First-principles data

HSE06 run on PtSnO₄ (Pnma), temperature: 300 finished: c-axis κ_l at T = 300 K obtained by solving the BTE at the HSE06 level = 7.69 W/mK
r²SCAN run on (100)-oriented OsIr₃Al₄ surface (Im3̄m) finished: γ_surf = 3.08 J/m^2
r²SCAN run on HfTiN₂ (R3̄m) finished: magnetic moment per atom = 0.00 μB per atom
rev-vdW-DF2 run on Ge₂Te₃ (P6₃/mmc) finished: ΔH_f = -0.04 eV per atom
r2SCANh run on Sr₂MgZn(CN₂)₄ (Pban) (remark: without LO-TO splitting) finished: highest-frequency Γ mode without LO–TO splitting = 2262 cm^-1
r²SCAN run on Ba₄ZrN₄ (P1̄), temperature: 300 finished: maximum directional lattice thermal conductivity at 300 K from the Boltzmann transport equation with r2SCAN = 1.27 W/mK, mean κ_lat at 300 K with no phonon–isotope scattering (r2SCAN phonon BTE) = 1.06 W/mK, proportion of heat-carrying phonon scattering due to four-phonon interactions in an r2SCAN BTE calculation at 300 K = 21.6 %, phonon mean free path at 50% cumulative lattice thermal conductivity at 300 K (BTE, r2SCAN) = 7.4 nm, lattice thermal conductivity along the a axis at 300 K from the Boltzmann transport equation with r2SCAN = 1.12 W/mK, BTE-calculated b-direction phonon thermal conductivity κ_ph at 300 K in r2SCAN = 0.93 W/mK
r²SCAN run on Nb₅Ge₃ (I4/mcm) finished: mean atomic volume = 16.7 Å^3/atom
HSE06 run on Be₆SiO₈ (Pmn2₁) finished: calculated VBM–CBM gap = 8.62 eV
DD-RSH-CAM with spin-orbit coupling run on GeSi₃C₄ (I4̄2m) finished: calculated VBM–CBM gap = 2.51 eV
r²SCAN run on LiRh3Ge6 (P-3m1), (10-13) surface finished: γ_surf = 0.81 J/m^2
r²SCAN run on NiPd₃O₈ (P3̄m1) finished: ΔH_f = -0.53 eV per atom
r2SCAN+U run on α-sodium ferrite, temperature: 300 finished: r2SCAN+U BTE 4ph share of heat-carrying phonon scattering at T = 300 K = 6.8 %, r2SCAN+U BTE phonon MFP at 50% thermal conductivity accumulation at 300 K = 20.0 nm